Simulation summary

* orthorhombic Ga₈PAs₆Sb [Pmm2, orthorhombic], +1% biaxial strain in the (001) plane: HSE06@PBE theoretical smallest direct gap 0.984 eV
* cubic HgAg₃ [Pm3̄m, cubic]: CHGNet 0.3.0 (machine-learned potential) atomic volume 19.1 A^3/atom
* fcc Cu: WC N(E) within ~0.2 eV of EF 0.302 states/eV per atom, mean Fermi velocity ⟨vF⟩ 10.77 10⁵ m/s
* rock-salt CaSe [Fm-3m], +0.75% uniaxial strain along [110]: DFT (PBEsol) harmonic mean of the directional hole effective masses 0.378 m_0, E_strained − E_unstrained 0.314 meV/atom, uniaxial stress (tension positive) 0.570 GPa
* ScAl2BN4 [Pm]: DFT (PBE) average electron effective mass 0.49 m_0
* monoclinic GaAlTe₃ [C2/m, monoclinic]: r2SCAN meta-GGA formation energy from the elements -0.36 eV/atom
* tetragonal In₃N₂Sb [I4̄m2, tetragonal]: DFT (PBEsol) atomic volume 20.7 A^3/atom
* trigonal GaAlSb₂ [P3m1, trigonal], -3% biaxial strain in the (11-20) plane: PET-OMat-S (machine-learned potential) E_strained − E_unstrained 16.42 meV/atom, direction-averaged in-plane stress σip (positive for tension) -2.840 GPa
* rhombohedral ZnSnN₂ [R3m, rhombohedral]: PET-OMAD-S+D3(BJ) (machine-learned potential) formation energy from the elements -0.04 eV/atom
* CsAuCuCl3 [Ama2]: DFT (PBE) longest Cu–neighbour distance in the first coordination sphere 2.263 Å
* rutile-type VF₂: mBJ magnetization M 1.00 Bohr magnetons per atom
* RbScH4 [I-4m2]: DFT (PBEsol) formation energy from the elements -0.15 eV/atom
* Ta5Ge3 [I4/mcm], -1% uniaxial strain along [110]: PET-OMat-S (machine-learned potential) E_strained − E_unstrained 1.565 meV/atom, uniaxial stress (tension positive) -2.997 GPa
* trigonal YScAlN₃ [P3m1, trigonal], +1.2% uniaxial strain along [1-100]: DFT-LDA atomic volume 11.1 A^3/atom
* rhombohedral Al₂NP [R3m, rhombohedral], -1.2% biaxial strain in the (0001) plane: TPSS atomic volume 14.9 A^3/atom
* monoclinic Na₂CO₃, -1.5% biaxial strain in the (001) plane: DFT (PBE) (remark: doubtful) harmonic mean of the directional hole effective masses 2.906 m_0